{"formula": "thortveitite-type manganese pyrovanadate", "case": "+2.4% strain along the [010] axis, no transverse cell relaxation", "xc": "MACE-MPA-0 (machine-learned potential)", "energy relative to the unstrained cell [meV/atom]": 3.775, "uniaxial stress, positive in tension [GPa]": 3.675}
{"formula": "ordered Zr₀.₅Ti₀.₅Si₂", "sg": "Amm2", "case": "(001) plane strained biaxially by +3%", "xc": "PBE", "density of states within about 0.2 eV of the Fermi level [states/eV per atom]": 0.280}
{"formula": "ordered Sn₀.₇₅Si₀.₂₅O₂", "sg": "C2/m", "xc": "r2SCAN", "volume [Å³ per atom]": 10.9}
{"formula": "H₈MgP₂", "sg": "P3̄m1", "xc": "rev-vdW-DF2", "density of states within about 0.4 eV of the Fermi level [states/eV per atom]": 0.273}
{"formula": "Mo₂Te₈VW", "sg": "Pm", "xc": "rSCAN", "remark": "doubtful: it includes the strain energy of another functional's geometry", "energy of formation [eV per atom]": -0.23}
{"formula": "In2AlAsSb2", "sg": "P3m1", "case": "+3% biaxial strain in the (0001) plane", "xc": "LDA", "remark": "without LO-TO splitting", "top optical phonon [cm⁻¹]": 311}
{"formula": "cubic BaFeO₃", "sg": "Pm3̄m", "xc": "HSEsol", "largest spin moment on one atom [μB]": 3.690}
{"formula": "orthorhombic dicalcium germanide", "case": "(001) plane strained biaxially by -1%", "xc": "HSE06@PBE", "calculated smallest direct gap [eV]": 0.796}